Crystal & Symmetry & Case & Theory & Remark & Result \\
\hline
Zr2Co17 & R-3m & - & PBEsol+DMFT at 600 K with a fixed double counting, paramagnetic & - & paramagnetic DMFT band gap 0.0 eV; mass enhancement m*/m from DFT+DMFT 2.03; linear specific-heat coefficient γ (DMFT, per f.u.) 304.8 mJ/(mol K²); highest DMFT-calculated instantaneous local moment along the quantization axis 1.63 Bohr magnetons; largest long-lived local moment along one axis in paramagnetic DMFT 0.86 Bohr magnetons \\
SrSiN2 & P2_1/c & (100) face & r2SCAN+rVV10 & - & E_vac − E_VBM 2.34 eV \\
L21 YPd2In & - & - & r2SCAN+rVV10 & - & net spin moment 0.00 μ_B/atom \\
Li6Si2O7 & P-421m & - & r²SCAN & - & bulk modulus B 88 GPa \\
Ag2ZnSiTe4 & I-4 & (001) face & r²SCAN & may be polar & surface energy σ 0.42 J m-2 \\
Fe5Co6Si & Immm & - & PBEsol+DMFT at 600 K with a fixed double counting, paramagnetic & - & paramagnetic DMFT band gap 0.0 eV; highest DMFT-calculated instantaneous local moment along the quantization axis 2.72 Bohr magnetons; largest long-lived local moment along one axis in paramagnetic DMFT 2.49 Bohr magnetons \\
BaAs2 & Pc & - & DD-r2SCANH with spin-orbit coupling & - & excess of the smallest direct bandgap over the fundamental bandgap at the DD-r2SCANH level 0.02 eV \\
Mg2CdTe3 & Cc & - & r2SCAN+rVV10 & - & net spin moment 0.00 μ_B/atom \\
Al8SbAs7 & F-43m & - & HSE & - & calculated E_gap 1.65 eV \\
Zr5Pt3 & P6_3/mcm & (10-10) face & r²SCAN & - & surface energy σ 1.83 J m-2 \\
RaBa3N2F2 & Cm & - & r²SCAN & - & ΔE_f -1.91 eV per atom \\
Mg3VO4 & P2/c & - & r2SCAN+DMFT at 600 K & - & spectral weight on magnetic ions normalised to the total at the poorer edge of the DMFT energy gap, assigned 0 if there is no gap or a broad band sets it 90 % \\